crystal; space group; system; functional; remark; formation energy E_f [eV]
LiYS2; I41/amd, #141; neutral V_Y, 32-atom supercell, elemental reference states; r2SCAN+D3(BJ); -; 10.57
Sc3FeC3; Cmcm; neutral Fe vacancy, 28-atom cell, from the pure elements; GGA-PBEsol; -; 5.08
InAlNSb; P3m1, #156; neutral Sb_In (3-fold site), 32-atom supercell, elemental reference states; r²SCAN; -; 1.68
Rb2Ba3Cu2Sb2S10; C2/m; neutral Sb-on-S antisite (next to 1 Cu and 1 S), 38-atom cell, from the pure elements; PET-OMat-S (machine-learned potential); -; 1.63
Ba2Pd4GaSb3; P-4m2, #115; neutral Ga_Sb (4-fold site), 30-atom supercell, elemental reference states; r²SCAN; -; 0.44
PdAgF4; P21/c, #14; neutral Pd_i, 24-atom supercell, elemental reference states; HSE; doubtful: it includes the strain energy of another functional's geometry; -0.02
Cd3Hg2Zn3S8; P3m1, #156; neutral V_S (site 3 of 8), 48-atom supercell, elemental reference states; GGA-PBEsol; -; 1.41
Ti6Sn2O; P-3m1, #164; neutral Sn_i, 27-atom supercell, elemental reference states; r²SCAN; -; 4.67